Computed values

crystal, system, method, remark, "binding energy relative to interstitial H 5.6 Å into amorphous HfO₂, bound positive, Fermi level at the amorphous InGaZnO₄ conduction band edge [eV]"
Si_Hf + H near the interface of amorphous HfO₂ on amorphous InGaZnO₄, distance from interface 1 into the amorphous HfO₂: 2.6 Å, HSE, one site in one model; its depth differs with its charge; not checked against measurements, 0.55